Calculations on Zn2Os2LaC (space group P4/mmm, #123) with r²SCAN+SOC yield a formation enthalpy of -0.21 eV per atom. With vdW-DF-cx, we obtain for Zn5Mg2STe6 (space group Cm, #8) (remark: doubtful: it includes the strain energy of another functional's geometry) a formation enthalpy of -0.49 eV per atom. Calculations on ScAu6Zn (space group C2/m) (C2/m order) with PBEsol yield a formation enthalpy of -0.33 eV per atom. Calculations on W6Ta (space group C2/m, #12) with PBEsol yield a formation enthalpy of -0.05 eV per atom.